DFT results

When an O atom (bonded to 1 In, 1 Ga and 1 Zn; 2.83 Å from the defect) at interstitial H (charge +1; as a hydroxyl; nearest metals Zn at 2.5 Å, Zn at 2.5 Å, In at 2.7 Å, Zn at 2.7 Å and In at 3.0 Å) in amorphous In-Ga-Zn oxide (In:Ga:Zn = 2:1:3) is calculated with HSE06 on r2SCAN geometries (remark: such values missed their lab check; a learned potential made the glass; the sign means little, as η is near 1), the ¹⁷O C_Q is 5.07 MHz. When the reaction RuO3(OH)* + H2 → (RuO3(OH)·H2)* (with its H-H bond parted) on TiN(111), with a full layer of O in the places of the next N, and H on one O in three, carrying the product of O-H* + RuO4 → O* and (RuO4·H)* (0.93 nm² cell) is calculated with rev-vdW-DF2//r2SCAN+rVV10 (remark: not checked against measurements; a structure isn't fully relaxed; other bonds change too; the path runs on past a lower product; the reference surface relaxed to a lower form), the reaction energy before product desorption, relative to the separated reactants, with the surface annealed is -1.17 eV. We ran rev-vdW-DF2 on atomic H adsorbed on Ru(0001) (remark: this method missed its lab check) and found that its formation energy with H$_{2}$(g) as the reference state is -0.62 eV. We ran HSE06 on Mg on Si's site in 4H-SiC in P63mc (4H polytype, charge +1, spin 3/2, on the quasi-cubic site of Si, about C3v symmetry) and found that its total spin population on the C atoms is 2.77 electrons, its total spin population on the Mg atoms is 0.15 electrons and its total spin population on the Si atoms is 0.08 electrons. When O_i in an a-Al$_{2}$O$_{3}$ stack with TiN(001) electrodes on both sides (2.5 Å inside the electrode from interface 1, 8.6×10¹³ per cm²) is calculated with LAK (remark: one site in one model; the defect moves or rebonds away from this site; includes a wider rearrangement of the stack; not checked against measurements), the defect formation energy, E$_{F}$ set by the metal electrode, μ from the total energy of the O$_{2}$ molecule is 0.57 eV. We ran LDA on r2SCAN+rVV10 geometries on a free-standing (001) film of 6 cation layers cut from polar orthorhombic (Pca21) Hf0.5Zr0.5O2 (polar axis c, Hf and Zr in alternate planes, with 2 × (F⁻ added on the positive face and O replaced by F on the negative face) per 26 Å² cell, faces named by its polarization as cut) (remark: not checked against measurements) and found that its energy of the uncleaved crystal above the bulk monoclinic phase (space group P21/c) is 43.9 meV per cation. When electron-impact cracking of SeO$_{2}$Br$_{2}$ gas to SeOBr$_{2}$⁺ + O + 2e⁻ is calculated with r2SCAN-D4//ωB97X-D3(BJ) (remark: not checked against measurements), the thermochemical threshold E$_{th}$(0 K) is 12.63 eV. We ran RPBE//rev-vdW-DF2 on the dissociation of adsorbed TiI into adsorbed Ti and I atoms on the Si-terminated (021) surface of C49-TiSi$_{2}$ (lattice constants a < c < b) (remark: this method puts whole depositions too far uphill) and found that its reaction energy E$_{rxn}$, non-interacting separate adsorbates is 0.71 eV.